{"compound": "Ba₂SnTeSe₅", "space_group": "Cmc2₁", "method": "r²SCAN+rVV10", "principal component of the electric field gradient at the tin site [×10²¹ V/m²]": -7.25, "tin electric field gradient (EFG) asymmetry parameter": 0.91, "principal component of the electric field gradient at the tellurium site [×10²¹ V/m²]": -65.5, "tellurium electric field gradient (EFG) asymmetry parameter": 0.09}
{"compound": "A15 Ti₃Pd", "method": "DFT (r2SCAN)", "L* value": 83, "CIELAB a*": -3, "b* (CIELAB color)": 14, "CIELAB chroma C*": 15}
{"compound": "BaCeAgSe₂S", "space_group": "Cmcm", "method": "r²SCAN+rVV10", "heat of formation [eV atom⁻¹]": -1.86}
{"compound": "NiCoPd₂Te₆", "space_group": "R3", "method": "DFT (r2SCAN)", "theoretical SOC-corrected band gap [eV]": 0.00}
{"compound": "ScCrIr₄Ga₂", "space_group": "P4/mmm", "method": "DFT (r2SCAN)", "G [GPa]": 97.2, "Young modulus [GPa]": 255, "transverse contraction ratio": 0.31, "mass density [g cm⁻³]": 14.5, "hydrostatic bulk modulus [GPa]": 228, "universal anisotropy index (5G_V/G_R + K_V/K_R − 6)": 0.95}
{"compound": "Ag3InGa2Se6", "space_group": "I-4", "method": "DFT (r2SCAN)", "r²SCAN bandgap excluding SOC [eV]": 0.72}
{"compound": "CsPrS₂", "space_group": "R-3m", "method": "r²SCAN+rVV10", "energy separation between the two highest valence bands [eV]": 0.00}
{"compound": "CaLaTeSe", "space_group": "R3m", "method": "r²SCAN+rVV10", "principal component of the electric field gradient at the calcium site [×10²¹ V/m²]": 0.12, "calcium electric field gradient (EFG) asymmetry parameter": 0.00, "magnitude of e²qQ/h at the Ca site [MHz]": 0.116, "highest pure quadrupole resonance frequency of calcium [MHz]": 0.025, "principal component of the electric field gradient at the lanthanum site [×10²¹ V/m²]": -0.83, "lanthanum electric field gradient (EFG) asymmetry parameter": 0.00}